First-principles data

compound	symmetry	system	functional	remark	result
MgZn5O6	P-4m2, No. 115	neutral native O interstitial, calculated in a cell of 48 atoms	HSE06 hybrid DFT	-	calculated widest band gap in the vicinity of the Fermi level 2.832 eV; calculated electronic gap between occupied and empty levels 2.832 eV
Ge2Si3C3	Pm, No. 6	Al substituting for C (site 1 of 3), 1 out of 12	PBEsol+D3(BJ)	-	density of electronic states g(E) within roughly 0.4 eV on either side of the Fermi level 0.115 states/eV per atom
CaLaCuTe3	P21/m	(010) surface, 8.6 Å film	TM	-	E_vac − E_CBM 3.3 eV
CaLa5Au6	Immm, No. 71	-	HSE06 hybrid DFT	-	density of electronic states g(E) within roughly 0.4 eV on either side of the Fermi level 0.620 states/eV per atom
Cu3NiTe4	P-43m, No. 215	Br substituting for Te, 1 out of 16	r2SCAN meta-GGA	doubtful: it includes the strain energy of another functional's geometry	substitution energy -0.6 eV
LaRhSn2 (001)	Cmcm, No. 63	film thickness 9.2 Å	OFR2	doubtful: it includes the strain energy of another functional's geometry	γ_surf 1.0 J m-2
BaRh3Ge2	Imma, No. 74	neutral Ge vacancy, 36-atom supercell, referenced to the pure elements	DFT (PBEsol)	-	formation enthalpy 3.1 eV
Mn8N (111)	Fm-3m, No. 225	film thickness 12.4 Å	PET-OMat-S (machine-learned potential)	-	γ_surf 2.6 J m-2